Task: estimate the SevenNet-l3i5 (machine-learned potential) result for Co2 Mn1 Pt1 (space group No. 123).
Answer: polycrystalline shear modulus in the Voigt-Reuss-Hill approximation 85.52 GPa, aggregate Young's modulus Y (VRH) 214.3 GPa, stiffness matrix element C11 248.8 GPa, stiffness matrix element C12 174.8 GPa, stiffness matrix element C13 86.36 GPa and stiffness matrix element C33 173.3 GPa

Task: estimate the MACE-MPA-0 (machine-learned potential) result for Ag1 Ir1 Ru2 (space group No. 47).
Answer: polycrystalline shear modulus in the Voigt-Reuss-Hill approximation 100.9 GPa, aggregate Young's modulus Y (VRH) 259.7 GPa, Poisson's ratio from the Hill-averaged bulk and shear moduli 0.287, polycrystalline P-wave velocity 4.894 km/s, shear sound speed (polycrystalline) 2.676 km/s and elastic-constant Debye temperature TD 361.9 K

Task: estimate the GFN1-xTB (tight binding) result for Ge3 Si2 Sn1 (space group No. 156).
Answer: polycrystalline shear modulus in the Voigt-Reuss-Hill approximation 30.86 GPa, aggregate Young's modulus Y (VRH) 80.72 GPa, stiffness matrix element C11 113.8 GPa, stiffness matrix element C12 50.11 GPa, stiffness matrix element C13 42.15 GPa and stiffness matrix element C33 134.0 GPa

Q: What does MACE-MPA-0 (machine-learned potential) give for LaZnSi (space group I41md)?
A: The polycrystalline shear modulus in the Voigt-Reuss-Hill approximation is 49.78 GPa, the aggregate Young's modulus Y (VRH) is 119.8 GPa, the stiffness matrix element C11 is 120.5 GPa, the stiffness matrix element C12 is 42.32 GPa, the stiffness matrix element C13 is 33.07 GPa and the stiffness matrix element C33 is 150.4 GPa.

Q: What does PET-OMat-S (machine-learned potential) give for Co2 La1 Si1 Sn1 (space group No. 107)?
A: The polycrystalline shear modulus in the Voigt-Reuss-Hill approximation is 48.51 GPa, the aggregate Young's modulus Y (VRH) is 124.5 GPa, the stiffness matrix element C11 is 163.1 GPa, the stiffness matrix element C12 is 55.28 GPa, the stiffness matrix element C13 is 79.49 GPa and the stiffness matrix element C33 is 112.6 GPa.

Q: What does SevenNet-l3i5+D3(BJ) (machine-learned potential) give for Br2 I1 Nb1 O1 (space group No. 5)?
A: The polycrystalline shear modulus in the Voigt-Reuss-Hill approximation is 7.99 GPa, the aggregate Young's modulus Y (VRH) is 20.71 GPa and the Poisson's ratio from the Hill-averaged bulk and shear moduli is 0.296.

Q: What does PET-MAD-S 1.6+D3(BJ) (machine-learned potential) give for Mg5Zn2O7 (space group I4/mmm)?
A: The polycrystalline shear modulus in the Voigt-Reuss-Hill approximation is 120.6 GPa, the aggregate Young's modulus Y (VRH) is 293.3 GPa, the stiffness matrix element C11 is 349.0 GPa, the stiffness matrix element C12 is 69.04 GPa, the stiffness matrix element C13 is 103.6 GPa and the stiffness matrix element C33 is 300.3 GPa.

Task: estimate the DFT-PBEsol result for Cs2 F6 Rb1 Rh1 (space group No. 148).
Answer: polycrystalline shear modulus in the Voigt-Reuss-Hill approximation 8.21 GPa, aggregate Young's modulus Y (VRH) 22.93 GPa, stiffness matrix element C11 45.07 GPa, stiffness matrix element C12 31.68 GPa, stiffness matrix element C13 33.41 GPa and stiffness matrix element C33 44.83 GPa